[HSE06] monoclinic ZrO2 (space group P21/c), Ru_Zr, charge -3, spin 1/2, about C1 symmetry, nucleus: Zr with 7 O at 2.01 to 2.30 Å and 1 Ru at 2.79 Å, 2.79 Å from the atom with the most spin (remark: not checked against measurements; this charge is never the stable one): ⁹¹Zr quadrupole coupling constant CQ = -19.0 MHz, η = 0.69